DFT results

| compound | space group | case | method | remark | result |
|---|---|---|---|---|---|
| molybdenum nitride MoN | P6₃/mmc, no. 194 | (10-10)-oriented surface, film 12.4 angstroms in thickness | PBE | - | density of states within about 0.2 eV of the Fermi level 0.532 states/eV per atom |
| intermetallic FePtNi | P3m1, no. 156 | - | PBEsol | - | density of states within about 0.2 eV of the Fermi level 0.862 states/eV per atom; mean Fermi velocity 4.022 10⁵ m/s; spin polarisation near the Fermi level -57.74 %; shear modulus (Hill average) 99.73 GPa; Young's modulus (Hill average) 261.4 GPa; elastic constant C11 399.0 GPa |
| Ni₂GeSi(001) | P2₁, no. 4 | film 13.7 angstroms in thickness | PBE | - | density of states within about 0.2 eV of the Fermi level 0.425 states/eV per atom |
| ZnSiSb₂(11-20) | R3m, no. 160 | film 6.4 angstroms in thickness | r2SCAN+SOC | - | density of states within about 0.2 eV of the Fermi level 0.525 states/eV per atom |
| intermetallic TaNi₃(100) | Pmmn, no. 59 | film 4.3 angstroms in thickness | LDA | doubtful | density of states within about 0.2 eV of the Fermi level 0.766 states/eV per atom |
| intermetallic WPtPd(100) | Imm2, no. 44 | film 6.9 angstroms in thickness | r2SCAN | - | density of states within about 0.2 eV of the Fermi level 0.665 states/eV per atom |
| Ta3Mo3N4 | P4mm | (110) surface, 8.6 Å film | r2SCAN | - | density of states within about 0.2 eV of the Fermi level 0.541 states/eV per atom |
| intermetallic ScAg₂Al(110) | Fm-3m, no. 225 | film 6.9 angstroms in thickness | PBEsol | - | density of states within about 0.2 eV of the Fermi level 0.583 states/eV per atom |